Computed values

(-111) surface of β-ZrF4, ligand transfer F* + Hacac → acac* + HF, which hands acac to a top Zr atom (originally bonded to 6 F), 1.80 nm² surface cell; rev-vdW-DF2//r²SCAN+rVV10 (remark: not checked against measurements); E_ads before reaction (negative = bound) -1.29 eV; overall reaction energy, separated reactants to separated products -0.25 eV; energy change from the separated reactants to the products as adsorbed, desorption not included -0.35 eV; product desorption energy 0.10 eV
bare Si(001)-2×1 surface, reaction Ge2H6(g) → Ge2H5* + H* (dissociative adsorption) at the two atoms of one dimer (bare Si and bare Si), 2.36 nm² surface cell; rev-vdW-DF2//r²SCAN+rVV10 (remark: not checked against measurements); E_ads before reaction (negative = bound) -0.68 eV; reaction energy relative to the separated reactants -2.55 eV
β-phase Si3N4 (0001) surface functionalized with NH2 at 6.0 groups/nm² and NH at 6.0 groups/nm², etch step (*N)2(*NH)HfF + H2O(g) → (*N)2HfF(OH)···*NH2 (H2O adding across the Hf-N back bond (to *NH); Hf in place of the reacting Si atom; the site also has a dative bond to *NH), 1.50 nm² surface cell; rev-vdW-DF2//r²SCAN+rVV10 (remark: not checked against measurements); adsorption energy E_ads before reaction (negative = exothermic) -0.66 eV; reaction energy from separated reactants to product -0.93 eV
(100) facet of HfF4, ligand transfer F* + HCl → Cl* + HF, which hands Cl to a top Hf atom (originally bonded to 6 F), 1.52 nm² surface cell; HSE06-D3(BJ)//r²SCAN+rVV10 (remark: not checked against measurements); E_ads before reaction (negative = bound) -0.60 eV; overall reaction energy, separated reactants to separated products 0.15 eV; energy change from the separated reactants to the products as adsorbed, desorption not included -0.24 eV; product desorption energy 0.38 eV
a-SiO2 surface, OH coverage 4.1 nm⁻², reaction O-H* + SiMe3(OMe) → O-SiMe3* + MeOH (first ligand exchange), 1.45 nm² surface cell; HSE06-D3(BJ)//r²SCAN+rVV10 (remark: not checked against measurements; one patch of a glass that a learned potential made); E_ads before reaction (negative = bound) -1.13 eV; reaction energy ΔE, separated reactants → separated products -0.58 eV; E_rxn with the gaseous product still adsorbed, relative to the separated reactants -0.90 eV; desorption energy of the gaseous product 0.33 eV
Ge(100)-(2×1), with one OH and one H on each dimer, and every OH on the same side of the row, reaction O-H* + WF6 → O-WF5* + HF (first ligand exchange), 1.28 nm² cell; RPBE//r²SCAN+rVV10 (remark: not checked against measurements); E_ads before reaction (negative = bound) 0.39 eV; reaction energy ΔE, separated reactants → separated products -0.03 eV; E_rxn with the gaseous product still adsorbed, relative to the separated reactants -0.29 eV; desorption energy of the gaseous product 0.26 eV
otherwise H-covered 4H-SiC(000-1), reaction SiH2(g) + CH3* → CH2(SiH3)* (insertion in a surface bond) at a surface C atom, a neighbouring C bears H, 0.98 nm² cell; r²SCAN+rVV10 (remark: not checked against measurements; a structure isn't fully relaxed); E_ads before reaction (negative = bound) -0.54 eV; reaction energy relative to the separated reactants -2.45 eV
clean Ge-terminated Si(001)-(2×1), reaction SiHCl3(g) → SiHCl2* + Cl* (dissociative adsorption; the two halves go to the two atoms of one dimer) at whichever two nearby dimer atoms give the lowest path (bare Ge and bare Ge), 2.36 nm² surface cell; r²SCAN+rVV10 (remark: not checked against measurements); E_ads before reaction (negative = bound) -0.42 eV; reaction energy relative to the separated reactants -1.66 eV
GaN(10-10) with Ga-NH2 and N-H surface groups, one on each top Ga and N atom, reaction N-GaMe2* + NH3 → N-GaMe(NH2)* + CH4 (co-reactant's ligand exchange; following N-H* + GaMe3 → N-GaMe2* + CH4; the grafted Ga is bonded to one N and one NH2 of the surface), 0.99 nm² surface cell; RPBE//r²SCAN+rVV10 (remark: not checked against measurements); E_ads before reaction (negative = bound) -0.08 eV; reaction energy ΔE, separated reactants → separated products -0.54 eV; energy of the separated products relative to the separated reactants, at the best site found -0.71 eV; E_rxn with the gaseous product still adsorbed, relative to the separated reactants -0.36 eV; desorption energy of the gaseous product -0.18 eV
WO3(001) (monoclinic phase, bare surface), etch step HCl(g) → Cl (on 1 W) + H (on 1 O) (HCl splitting its H-Cl bond, starting over W and O), 1.08 nm² surface cell; r²SCAN+rVV10 (remark: not checked against measurements); E_ads before reaction (negative = bound) -0.64 eV; reaction energy from the separated reactants to the product -0.69 eV
bare SrO-terminated tetragonal SrTiO3(001), etch step CH3F(g) → CH3 (on 1 O) + F (on 2 Sr) (CH3F breaking its C-F bond), 1.21 nm² surface cell; r²SCAN+rVV10 (remark: not checked against measurements); E_ads before reaction (negative = bound) -0.45 eV; reaction energy from the separated reactants to the product -1.71 eV
wurtzite ZnO(0001) with a bridging hydroxyl coverage of 5.6 OH/nm², reaction O-H* + ZnEt2 → O-ZnEt* + C2H6 (first ligand exchange), 1.08 nm² surface cell; RPBE//r²SCAN+rVV10 (remark: not checked against measurements; the polar slab has an unscreened field); E_ads before reaction (negative = bound) 0.36 eV; energy of the separated products relative to the separated reactants, at the best site found -0.88 eV; E_rxn with the gaseous product still adsorbed, relative to the separated reactants -0.77 eV
clean Si0.25Ge0.75(001)-2×1, strained to the lattice of Si (−3.0%), reaction SiH2Cl2(g) → SiHCl2* + H* (dissociative adsorption) at the two atoms of one dimer (bare Si and bare Si), 2.36 nm² cell; rev-vdW-DF2//r²SCAN+rVV10 (remark: not checked against measurements; one random arrangement of the alloy); E_ads before reaction (negative = bound) -0.33 eV; reaction energy relative to the separated reactants -2.05 eV
AlN(10-10), with one NH2 on each top Al and one H on each top N, reaction N-AlEt2* + H → N-AlEt(CH2CH2)* + H2 (hydrogen abstraction by a radical; following N-H* + AlEt3 → N-AlEt2* + C2H6; the grafted Al is bonded to one N and one NH2 of the surface), 0.93 nm² cell; r²SCAN+rVV10 (remark: not checked against measurements; no other adsorption site was searched); adsorption energy E_ads of the reactant (negative = exothermic) -0.05 eV
bare rutile SnO2(110), ligand transfer O* + SO2Cl2 → O-SO2Cl* + Cl*, which hands Cl to a top Sn atom (originally bonded to 5 O), 1.29 nm² cell; rev-vdW-DF2//r²SCAN+rVV10 (remark: not checked against measurements; sensitive to the slab's thickness); E_ads before reaction (negative = bound) -0.89 eV; reaction energy from the separated reactants to the product -1.99 eV; ΔE (separated reactants → product, best site) -2.42 eV
chlorinated monoclinic HfO2(-111) bearing 2.3 terminal Cl nm⁻² and 6.9 bridging Cl nm⁻², etch step *HfCl3 + HF(g) → *HfCl3-F + H (on 1 O) (HF splitting its H-F bond), 1.31 nm² surface cell; RPBE//r²SCAN+rVV10 (remark: not checked against measurements; includes the strain of a crowded layer); E_ads before reaction (negative = bound) -0.05 eV; reaction energy from the separated reactants to the product 0.97 eV; ΔE of the same dissociation (separated reactants → most stable product found, not necessarily bonded as written) 0.43 eV
hydroxylated (010) surface of β-Ga2O3 with terminal and bridging OH densities of 5.8 and 5.8 nm⁻², respectively, reaction O-H* + InMe2(dmp) → O-InMe(dmp)* + CH4 (first ligand exchange; dmp = 3-dimethylaminopropyl), 1.37 nm² surface cell; rev-vdW-DF2//r²SCAN+rVV10 (remark: not checked against measurements); E_ads before reaction (negative = bound) -0.69 eV; energy of the separated products relative to the separated reactants, at the best site found -1.60 eV
bare Ge(001)-2×1 surface, reaction SiH4(g) → SiH3* + H* (dissociative adsorption; SiH3 goes to the Ge atom and H to the Ga atom) at the two atoms of one dimer (bare Ge and bare Ga), 2.56 nm² surface cell; rev-vdW-DF2//r²SCAN+rVV10 (remark: not checked against measurements); E_ads before reaction (negative = bound) -0.25 eV; reaction energy relative to the separated reactants -0.71 eV
pristine (101) facet of anatase TiO2, etch step CH3F(g) → CH3 (on 1 O) + F (on 1 Ti) (CH3F breaking its C-F bond), 1.16 nm² surface cell; HSE06-D3(BJ)//r²SCAN+rVV10 (remark: not checked against measurements); E_ads before reaction (negative = bound) -0.58 eV; reaction energy from the separated reactants to the product -1.23 eV
(001) facet of CuCl2, ligand transfer Cl* + H(Me2amd) → Me2amd* + HCl (Me2amd = N,N'-dimethylacetamidinate), which hands Me2amd to a top Cu atom (originally bonded to 4 Cl), 1.67 nm² surface cell; RPBE//r²SCAN+rVV10 (remark: not checked against measurements; a lower magnetic state may exist; its electronic state is in doubt); E_ads before reaction (negative = bound) 0.01 eV; overall reaction energy for the lowest-energy surface structure found, separated reactants to separated products 1.69 eV
unterminated a-InGaZnO4 slab, etch step *ZnBr + HBr(g) → *ZnBr-Br + H (on 1 O) (HBr splitting its H-Br bond; once the site has reacted with 1 HBr), at a site with one Zn that starts bonded to O at 1.95, O at 2.03, O at 2.04 and Br at 2.41 Å, 1.16 nm² cell; rev-vdW-DF2//r²SCAN+rVV10 (remark: not checked against measurements; one patch of a glass that a learned potential made); adsorption energy E_ads before reaction (negative = exothermic) -0.29 eV; reaction energy from separated reactants to product -0.78 eV
clean Si0.75Ge0.25(001)-(2×1) surface, pseudomorphically strained to Si (−1.0% strain), reaction BH3(g) → BH2* + H* (dissociative adsorption) at the two atoms of one dimer (bare Si and bare Si), 2.36 nm² surface cell; rev-vdW-DF2//r²SCAN+rVV10 (remark: not checked against measurements; one random arrangement of the alloy); E_ads before reaction (negative = bound) -1.92 eV; reaction energy relative to the separated reactants -1.86 eV
clean Si(001)-(2×1) with one top-layer Sb neighbour that is not bonded to the reaction site, at the nearest like site, reaction GeH4(g) → GeH3* + H* (dissociative adsorption) at the two atoms of one dimer (bare Si and bare Si), 2.36 nm² surface cell; r²SCAN+rVV10 (remark: not checked against measurements); E_ads before reaction (negative = bound) -0.41 eV; reaction energy relative to the separated reactants -2.46 eV
clean Si(001)-(2×1) with one top-layer Ga neighbour that is not bonded to the reaction site, at the nearest like site, reaction BH3(g) → BH2* + H* (dissociative adsorption) at the two atoms of one dimer (bare Si and bare Si), 2.36 nm² surface cell; rev-vdW-DF2//r²SCAN+rVV10 (remark: not checked against measurements); E_ads before reaction (negative = bound) -1.95 eV; reaction energy relative to the separated reactants -1.92 eV
adsorbate-free Rh(111), reaction Hf(NMe2)4 → Hf(NMe2)3* + NMe2* (dissociative adsorption), 0.99 nm² surface cell; rev-vdW-DF2//r²SCAN+rVV10 (remark: not checked against measurements; its electronic state is in doubt; r2SCAN+rVV10's magnetism here may be an artefact); E_ads before reaction (negative = bound) -3.27 eV; reaction energy relative to the separated reactants -2.59 eV; ΔE_rxn from the separated reactants to the product, at the most favourable site found -3.23 eV
adsorbate-free Ru(0001), reaction Ti(NMe2)4 → Ti(NMe2)3* + NMe2* (dissociative adsorption), 1.01 nm² surface cell; rev-vdW-DF2//r²SCAN+rVV10 (remark: not checked against measurements); E_ads before reaction (negative = bound) -3.02 eV; reaction energy relative to the separated reactants -2.42 eV; ΔE_rxn from the separated reactants to the product, at the most favourable site found -3.38 eV